DFT results

We ran GGA-PBEsol on V2GaC (space group P63/mmc) (plane: (0 0 1), along: 1 0 0) and found that its theoretical shear strength is 13.98 GPa and its shear strain at peak stress is 15 %.

We ran r²SCAN on YMn4B4 (space group P2/c) (plane: (0 1 0), along: 1 0 0) and found that its theoretical shear strength is 16.2 GPa and its shear strain at peak stress is 20 %.

When Ti6Ga2C (space group P4/mmm) (plane: (1 1 2), along: 1 -1 0) is calculated with r²SCAN, the theoretical shear strength is 17.02 GPa and the shear strain at peak stress is 32 %.

We ran r²SCAN on Ta2Ni3Ga (space group P63/mmc) (plane: (0 0 1), along: 2 1 0) and found that its theoretical shear strength is 16.5 GPa and its shear strain at peak stress is 24 %.